Simulation summary

compound & system & theory & remark & Hf 4f XPS binding energy difference (solid vs. Fermi level minus gas-phase HfF$_{4}$ vs. vacuum level) [eV] \\
\hline
monoclinic HfO2(010) between TiN(001) electrodes with 3.7 more O per nm² & Hf atom (bonded to 5 O at 1.94 to 2.25 Å and 1 H at 2.21 Å; bonded to the added H; 3.0 Å into the monoclinic HfO2(010) from the electrode's outer plane) at H on O's site (2.0 Å into the monoclinic HfO2(010) from the electrode's outer plane) in a stack & PBEsol ΔSCF on r2SCAN geometries & atoms' shifts narrowly missed their lab check; one small model of the interface; the oxide's binding energies are probably too high & -8.57 \\
orthorhombic Hf$_{0.5}$Zr$_{0.5}$O$_{2}$ thin film between (111)-oriented TiN electrodes, with 5.6 additional oxygen atoms per square nanometer & Hf atom (bonded to 6 O at 2.05 to 2.40 Å and 1 N at 2.09 Å; 2.1 Å from the defect's centre; 2.8 Å into the orthorhombic Hf0.5Zr0.5O2 from the electrode's outer plane that the polarization points towards) at an O vacancy (1.5 Å outside the electrode's outer plane that the polarization points towards) in a stack & PBEsol ΔSCF on r2SCAN geometries & atoms' shifts narrowly missed their lab check; one small model of the interface; the oxide has a head-to-head domain wall; includes a wider rearrangement of the stack; atoms move off their sites; a final state screened by an electron from the metal, up to 1 eV under the poorly screened one; the oxide's binding energies are probably too high & -8.64 \\